Calculated properties

We ran binary-encounter-Bethe (BEB) theory on G0W0 levels//ωB97X-D3(BJ) on gaseous SF5Cl (name: chloropentafluorosulfur) (remark: this method missed its lab check) and found that its maximum total ionisation cross section by electron impact is 11.1 Å².

When gaseous pyrimidine is calculated with binary-encounter-Bethe (BEB) theory on G0W0 levels//ωB97X-D3(BJ) (remark: this method missed its lab check), the maximum total ionisation cross section by electron impact is 12.3 Å².

We ran binary-encounter-Bethe (BEB) theory on G0W0 levels//ωB97X-D3(BJ) on gaseous Ti(SiH3)(NMe2)3 (name: tris(dimethylamido)(silyl)titanium) (remark: not checked against measurements) and found that its maximum total ionisation cross section by electron impact is 35.6 Å² and its electron energy at the ionization cross section maximum is 70 eV.

We ran binary-encounter-Bethe (BEB) theory on Hartree-Fock orbitals with an ωB97M-V threshold on gaseous GeH2(PH3) (name: dihydrido(phosphine)germanium) (remark: this method missed its lab check) and found that its maximum total ionisation cross section by electron impact is 9.83 Å².

When gaseous Zn(NHMe)2 (name: bis(methylamido)zinc) is calculated with binary-encounter-Bethe (BEB) theory on Hartree-Fock orbitals with an ωB97M-V threshold (remark: this method missed its lab check), the maximum total ionisation cross section by electron impact is 13.7 Å².

When gaseous SiCl3(NHMe) (name: trichloro(methylamino)silane) is calculated with binary-encounter-Bethe (BEB) theory on G0W0 levels//ωB97X-D3(BJ) (remark: this method missed its lab check), the maximum total ionisation cross section by electron impact is 18.1 Å².

When gaseous Ir(allyl) (name: (allyl)iridium) is calculated with binary-encounter-Bethe (BEB) theory on G0W0 levels//ωB97X-D3(BJ) (remark: not checked against measurements), the maximum total ionisation cross section by electron impact is 18.2 Å² and the electron energy at the ionization cross section maximum is 65 eV.

We ran binary-encounter-Bethe (BEB) theory on G0W0 levels//ωB97X-D3(BJ) on gaseous SbCl2(NCO) (name: dichloro(isocyanato)antimony) (remark: this method missed its lab check) and found that its maximum total ionisation cross section by electron impact is 15.2 Å².

When gaseous LaCl2(OtBu) (name: (tert-butoxo)dichlorolanthanum) is calculated with binary-encounter-Bethe (BEB) theory on Hartree-Fock orbitals with an ωB97M-V threshold (remark: not checked against measurements), the maximum total ionisation cross section by electron impact is 22.9 Å² and the electron energy at the ionization cross section maximum is 75 eV.

We ran binary-encounter-Bethe (BEB) theory on G0W0 levels//ωB97X-D3(BJ) on gaseous AlH(OMe) (name: hydrido(methoxo)aluminium) (remark: this method missed its lab check) and found that its maximum total ionisation cross section by electron impact is 8.58 Å².

We ran binary-encounter-Bethe (BEB) theory on G0W0 levels//ωB97X-D3(BJ) on gaseous SnOI2 (name: diiodooxotin) (remark: this method missed its lab check) and found that its maximum total ionisation cross section by electron impact is 15.9 Å².

When gaseous iBu (name: isobutyl radical) is calculated with binary-encounter-Bethe (BEB) theory on G0W0 levels//ωB97X-D3(BJ) (remark: this method missed its lab check), the maximum total ionisation cross section by electron impact is 11.9 Å².

When gaseous SOF4 (name: thionyl tetrafluoride) is calculated with binary-encounter-Bethe (BEB) theory on G0W0 levels//ωB97X-D3(BJ) (remark: this method missed its lab check), the maximum total ionisation cross section by electron impact is 8.29 Å².

When gaseous GeMeF3 (name: trifluoro(methyl)germane) is calculated with binary-encounter-Bethe (BEB) theory on Hartree-Fock orbitals with an ωB97M-V threshold (remark: this method missed its lab check), the maximum total ionisation cross section by electron impact is 7.64 Å².

We ran binary-encounter-Bethe (BEB) theory on Hartree-Fock orbitals with an ωB97M-V threshold on gaseous Ga(OAc)2 (name: bis(acetato)gallium) (remark: this method missed its lab check) and found that its maximum total ionisation cross section by electron impact is 15.8 Å².

We ran binary-encounter-Bethe (BEB) theory on Hartree-Fock orbitals with an ωB97M-V threshold on gaseous MgH(iPr) (name: hydrido(isopropyl)magnesium) (remark: this method missed its lab check) and found that its maximum total ionisation cross section by electron impact is 12.1 Å².

When gaseous ZrCpBr (name: bromo(cyclopentadienyl)zirconium) is calculated with binary-encounter-Bethe (BEB) theory on G0W0 levels//ωB97X-D3(BJ) (remark: not checked against measurements), the maximum total ionisation cross section by electron impact is 22.2 Å² and the electron energy at the ionization cross section maximum is 64 eV.

When gaseous SiH2Me2 (name: dimethylsilane) is calculated with binary-encounter-Bethe (BEB) theory on G0W0 levels//ωB97X-D3(BJ) (remark: this method missed its lab check), the maximum total ionisation cross section by electron impact is 10.6 Å².

We ran binary-encounter-Bethe (BEB) theory on G0W0 levels//ωB97X-D3(BJ) on gaseous MoCl(CO) (name: carbonylchloromolybdenum) (remark: not checked against measurements) and found that its maximum total ionisation cross section by electron impact is 12.6 Å² and its electron energy at the ionization cross section maximum is 70 eV.

We ran binary-encounter-Bethe (BEB) theory on G0W0 levels//ωB97X-D3(BJ) on gaseous BH(OMe)2 (name: dimethoxyborane) (remark: this method missed its lab check) and found that its maximum total ionisation cross section by electron impact is 11.3 Å².

We ran binary-encounter-Bethe (BEB) theory on Hartree-Fock orbitals with an ωB97M-V threshold on gaseous SnH2(NH2)2 (name: diamidodihydridotin) (remark: this method missed its lab check) and found that its maximum total ionisation cross section by electron impact is 9.68 Å².

When gaseous GaCl2(iPr-amd) (name: dichloro(N,N'-diisopropylacetamidinato)gallium) is calculated with binary-encounter-Bethe (BEB) theory on Hartree-Fock orbitals with an ωB97M-V threshold (remark: this method missed its lab check), the maximum total ionisation cross section by electron impact is 31.6 Å².

We ran binary-encounter-Bethe (BEB) theory on G0W0 levels//ωB97X-D3(BJ) on gaseous Hf(MeCp)(NMe2)3 (name: tris(dimethylamido)(methylcyclopentadienyl)hafnium) (remark: not checked against measurements) and found that its maximum total ionisation cross section by electron impact is 47.3 Å² and its electron energy at the ionization cross section maximum is 71 eV.

When gaseous Ru(allyl)(CO)3 (name: (allyl)tricarbonylruthenium) is calculated with binary-encounter-Bethe (BEB) theory on G0W0 levels//ωB97X-D3(BJ) (remark: not checked against measurements), the maximum total ionisation cross section by electron impact is 23.2 Å² and the electron energy at the ionization cross section maximum is 81 eV.